Calculated properties

## K3LaNp2Te6 in C2/m, no. 12
r²SCAN+rVV10 results
average electron effective mass: 0.53 m_0

## Cu3Au4 in I4/mmm, no. 139
r²SCAN results
formation energy from the elements: -0.03 eV per atom

## Y5Sb3F in P63/mcm, 121Sb Mössbauer spectrum
r²SCAN results
isomeric shift of Sb referred to InSb: 1.82 mm/s
antimony nuclear quadrupole coupling e²Qq: -3.17 mm/s
EFG tensor eigenvalue Vzz for Sb: 7.23 ×10²¹ V/m²
electric field gradient asymmetry η at the antimony nucleus: 0.02

## Ti4AgIn in Cmmm, no. 65
r²SCAN results
shear modulus: 38.2 GPa
tensile modulus: 103 GPa
Poisson's ratio: 0.34
density ρ: 6.45 g cm⁻³
incompressibility K: 109 GPa
universal anisotropy index A^U: 12